crystal  space group  functional  result
Ca4RuSn  C2/c  r2SCAN  magnetization 0.040 T; spin polarization at EF 48 %
OP3Sr6  Cmc2_1  r2SCAN+rVV10  magnetization 0.030 T; spin polarization at EF 60 %
Ac2RbS6U  R3  r2SCAN+rVV10  magnetization 0.037 T
Ba2O28P6Zn  C2/c  r2SCAN  magnetization 0.18 T
Co3Mo4  P6/mmm  r2SCAN  magnetization 0.60 T; spin polarization at EF -2 %
Cr2O6V  Pbcn  r2SCAN+U  magnetization 0.68 T; spin polarization at EF 100 %
In2Y6Zn  P-62m  r2SCAN  magnetization 0.19 T; spin polarization at EF 56 %
GaLa2Sn  Amm2  r2SCAN  magnetization 0.098 T; spin polarization at EF 27 %
AlFe4Pt5  P4/mmm  r2SCAN  magnetization 1.20 T; spin polarization at EF -52 %
Ba2Cr2F11Y  P3_2  r2SCAN+U  magnetization 0.40 T
Ti5Co6Ni  Immm  r2SCAN  magnetization 0.42 T; spin polarization at EF 25 %
Mo2Ni8Pd  C2/m  r2SCAN  magnetization 0.34 T; spin polarization at EF -44 %
Eu2H2IBr  P4mm  r2SCAN+rVV10  magnetization 1.22 T
Bi3CaO14Ru4  C2  r2SCAN  magnetization 0.029 T; spin polarization at EF 15 %
Li2Na3O6Pu  C2/m  r2SCAN  magnetization 0.086 T
CrFe2AlC  P4/mmm  r2SCAN  magnetization 0.075 T; spin polarization at EF -18 %